Relaxed structures from a DFT study of the reaction Si2H6* + Cl* → SiH3SiH2* + HCl* on Si-terminated MnP-type RhSi(011) (axes b < a < c) precovered with 8.8 Cl per nm²

They can include metastable forms and reference structures, such as a clean host or a free molecule. Learned potentials proposed many of the starting structures, and made any amorphous part.

A slab (Cl14Rh48Si48), relaxed in rev-vdW-DF2 with the first 48 atoms held:
110
Lattice="13.2151 0 0 -5.5688 11.9845 0 0 0 25" pbc="T T F"
Si 12.645 1.027 6
Si 5.431 1.414 6
Si 7.949 4.023 6
Si 0.735 4.41 6
Si 3.253 7.019 6
Si 9.255 7.406 6
Si -1.443 10.016 6
Si 4.559 10.403 6
Rh 10.353 0.718 6.726
Rh 1.421 2.201 6.726
Rh 5.657 3.714 6.726
Rh 9.94 5.197 6.726
Rh 0.961 6.71 6.726
Rh 5.244 8.194 6.726
Rh -3.735 9.707 6.726
Rh 0.548 11.19 6.726
Rh 3.475 0.243 6.992
Rh 7.711 1.756 6.992
Rh -1.221 3.239 6.992
Rh 3.015 4.752 6.992
Rh 7.298 6.235 6.992
Rh -1.681 7.748 6.992
Rh 2.602 9.231 6.992
Rh 6.838 10.744 6.992
Si 3.701 2.543 7.718
Si 9.702 2.93 7.718
Si -0.995 5.539 7.718
Si 5.006 5.926 7.718
Si 7.524 8.535 7.718
Si 0.31 8.922 7.718
Si 2.828 11.531 7.718
Si -4.386 11.918 7.718
Si 0.161 2.173 8.795
Si 6.162 2.559 8.795
Si 8.68 5.169 8.795
Si 1.466 5.556 8.795
Si 3.984 8.165 8.795
Si -3.23 8.552 8.795
Si -0.712 11.161 8.795
Si 5.289 11.548 8.795
Rh 6.848 0.35 9.521
Rh 11.084 1.863 9.521
Rh 2.152 3.346 9.521
Rh 6.388 4.859 9.521
Rh -2.544 6.343 9.521
Rh 1.692 7.856 9.521
Rh 5.975 9.339 9.521
Rh -3.004 10.852 9.521
Rh 4.25 1.415 9.745
Rh 3.758 5.948 9.741
Rh 8.445 2.936 9.782
Rh -0.469 4.387 9.755
Rh 8.056 7.402 9.791
Rh -0.955 8.915 9.76
Rh 3.364 10.397 9.789
Rh 7.572 11.925 9.795
Si 9.095 0.727 10.519
Si 1.975 1.079 10.492
Si 4.404 3.729 10.475
Si 10.476 4.069 10.5
Si -0.292 6.712 10.499
Si 5.777 7.062 10.512
Si 8.238 9.728 10.518
Si 1.079 10.046 10.514
Si 11.628 0.787 11.598
Si 0.983 3.436 11.648
Si 6.926 3.795 11.598
Si 9.462 6.405 11.591
Si 2.256 6.758 11.64
Si 4.805 9.4 11.609
Si 5.615 0.38 11.653
Si -2.42 9.869 11.659
Rh 3.304 0.197 12.247
Rh 3.003 4.561 12.194
Rh 7.622 1.574 12.284
Rh -1.348 3.105 12.258
Rh 7.174 6.074 12.298
Rh -1.763 7.597 12.271
Rh 2.5 9.07 12.293
Rh 6.774 10.572 12.337
Rh 0.659 1.148 12.445
Rh 0.291 5.626 12.446
Rh 5.008 2.619 12.473
Rh 9.214 4.143 12.478
Rh 4.542 7.139 12.489
Rh 8.832 8.597 12.463
Rh -0.145 10.115 12.465
Rh 4.133 11.607 12.503
Si 9.8 1.962 13.345
Si 2.74 2.34 13.311
Si -1.945 5.245 13.292
Si 0.459 7.896 13.298
Si 6.615 8.237 13.346
Si -4.157 10.99 13.308
Si 1.867 11.216 13.333
Si 5.075 4.95 13.357
Cl -0.487 2.127 14.348
Cl 6.347 1.944 14.376
Cl 8.04 5.104 14.386
Cl -2.993 7.96 14.362
Cl 3.344 8.098 14.386
Cl 5.528 10.97 14.414
Cl -1.771 5.124 15.346
Cl 9.685 1.973 15.406
Cl 2.642 2.454 15.369
Cl 4.977 4.989 15.415
Cl 0.294 7.95 15.358
Cl 6.693 8.151 15.407
Cl -4.011 10.981 15.367
Cl 1.834 11.106 15.395
